Computed values

- CuHg₂AlTe₄ in I4̄: r2SCAN+rVV10 volumetric mass density 6.81 g/cm^3, ΔE vs. competing phases -5 meV per atom, cohesive energy Ec 2.71 eV per atom
- monoclinic indium niobate: r2SCAN volumetric mass density 6.22 g/cm^3, ΔE vs. competing phases -54 meV per atom, cohesive energy Ec 5.85 eV per atom